DFT results

We ran PBEsol on the (001) surface of Ni8InSn2 [Immm] (5.5 Å film) and found that its average DOS within approximately ±0.2 eV of the Fermi level is 1.094 states/eV per atom.
When a (010)-oriented surface of AgSn2As3 (silver tin arsenide) [No. 9] (slab thickness = 6.4 Å) is calculated with HSE06, the computed E_gap is 0.00 eV.
We ran PBEsol on a TiGeO4(110) slab [No. 12] (slab thickness = 10.5 Å) and found that its electron affinity χ is 4.84 eV.
We ran HSE06 on a (010)-oriented surface of BeHgZnTe3 (beryllium mercury zinc telluride) [No. 44] (slab thickness = 8.5 Å) and found that its ionization potential is 5.39 eV.
When La2Ca4As3O2 [No. 139] is calculated with LDA (remark: doubtful: it includes the strain energy of another functional's geometry), the formation enthalpy is -2.03 eV per atom.
We ran HSE06 on the Li-Ca-Sn compound LiCaSn [No. 187] (remark: doubtful: it includes the strain energy of another functional's geometry) and found that its formation enthalpy is -0.60 eV per atom.
We ran vdW-DF-cx on a (001)-oriented surface of Fe-Pt-Ni compound FePtNi [No. 5] (slab thickness = 10.6 Å) and found that its magnetic moment per atom is 1.31 μ_B/atom.
When a (100)-oriented surface of SrPd2Sb2 (strontium palladium antimonide) [No. 129] (slab thickness = 9.3 Å) is calculated with HSEsol, the average DOS within approximately ±0.2 eV of the Fermi level is 0.354 states/eV per atom.
When V substituting for Mo (next to 2 Mo, 6 Si and 4 Ta) in TiMo2TaSi4 [Pmm2] (1 in 8) is calculated with HSE06 (remark: doubtful: it includes the strain energy of another functional's geometry), the substitution energy is -0.38 eV.
We ran WC on Mn substituting for Zr in c-Zr3N4 [I-43d] (1 in 12) (remark: doubtful: the moment doesn't fit the electron count, so bands are partly filled on this k-mesh) and found that its net μ_spin per cell is 3.725 μ_B and its largest on-site spin moment is 3.449 μ_B.
We ran PET-MAD-S 1.6 (machine-learned potential) on WNa3O3F3 [No. 146] and found that its elastic tensor component C44 is 29.33 GPa, its VRH Poisson's ratio is 0.271, its longitudinal wave velocity of the polycrystalline aggregate is 4.432 km/s, its polycrystalline transverse sound velocity is 2.483 km/s and its Debye characteristic temperature from elastic data is 348.5 K.
When the P(C) defect in Nb2HfCN2 [No. 107] (1 out of 5) is calculated with BEEF-vdW, the average DOS within approximately ±0.4 eV of the Fermi level is 0.296 states/eV per atom.